dissociation of adsorbed Al(N(CH3)2)(cyclopentadienyl) into adsorbed Al(cyclopentadienyl) and adsorbed N(CH3)2 on the Al-terminated (10-11) surface of Ni2Al3 by optB88-vdW//rev-vdW-DF2 (remark: the same calculation in rev-vdW-DF2 missed its lab check) => activation energy (Ea) relative to the adsorbed reactant state 0.75 eV
the reaction SiH3Cl* → SiH2Cl* + H* on Si-terminated tetragonal MoSi2(112) precovered with 9.7 CO per nm², 1.24 nm² cell by rev-vdW-DF2 (remark: this method missed its lab check on clean surfaces' barriers; the surface itself rearranges; the layer rearranges into a lower form than its reference; an adsorbed state may be short-lived; the layer has a lower arrangement that the search missed; counts from the reactant's rearranged layer; the top may be too high, as its layer is in a higher form than the reactant's; may include a further rebuilding of the surface; the top lies below the separated reactants or products) => activation energy (Ea) relative to the adsorbed reactant state 1.17 eV
reaction Mo(C6H6)(CO)3* → Mo(cyclo[CCHCHCHCHCH])(CO)3* + H* on Mo(110) precovered with 11.4 H per nm², 1.75 nm² cell by RPBE//rev-vdW-DF2 (remark: the barrier may be too high, as the path starts above the reactants' lowest state) => activation energy (Ea) relative to the adsorbed reactant state 2.41 eV, transition-state level on the energy profile, with the gas-phase reactant as zero 0.65 eV
SiHCl3(ads) → SiHCl2(ads) + Cl(ads) on TiSi2(111) (C54 phase, Si termination, Si precoverage 8.8 nm⁻²), 1.36 nm² cell by RPBE//rev-vdW-DF2 (remark: the reactant is unbound in this method, so this means little) => activation energy (Ea) relative to the adsorbed reactant state 1.14 eV
reaction Ir(C2H4)2(Cp)* → Ir(C2H4)2* + (Cp)* on Ir(111) precovered with 5.6 NH per nm², 1.61 nm² cell by optB88-vdW//rev-vdW-DF2 (remark: the same calculation in rev-vdW-DF2 missed its lab check on clean surfaces' barriers; the layer rearranges into a lower form than its reference; counts from the reactant's rearranged layer; the search may have missed a lower arrangement of the layer; a lower path, on which other bonds change too, may exist; the saddle is mainly another motion than the bond's breaking) => activation energy (Ea) relative to the adsorbed reactant state 1.72 eV
surface reaction SiH3N(C(CH3)(NCH(CH3)2))(CH(CH3)2)(ads) → SiH2N(C(CH3)(NCH(CH3)2))(CH(CH3)2)(ads) + H(ads) on CoSi2(110) with Co/Si termination by optB88-vdW//rev-vdW-DF2 (remark: the same calculation in rev-vdW-DF2 missed its lab check; a lower, chelated state may have been missed; it probably has a faster way to split) => activation energy (Ea) relative to the adsorbed reactant state 0.57 eV
elementary step N2O* → N2* + O* on the Rh(111) surface precovered by 2.5 Me-amd nm⁻², 1.57 nm² cell, Me-amd: N,N'-dimethylacetamidinate by RPBE//rev-vdW-DF2 (remark: the reactant is unbound in this method, so this means little) => activation energy (Ea) relative to the adsorbed reactant state 0.08 eV
the reaction HCOOH* → HCOO* + H* on Ru(0001) precovered with 5.9 O per nm², 1.02 nm² cell by r2SCAN+rVV10//rev-vdW-DF2 (remark: the same calculation in rev-vdW-DF2 missed its lab check on clean surfaces' barriers) => activation energy (Ea) relative to the adsorbed reactant state 0.60 eV, reverse activation barrier from the separately adsorbed products 1.09 eV, TS energy shift, covered minus clean surface, gas-referenced 0.09 eV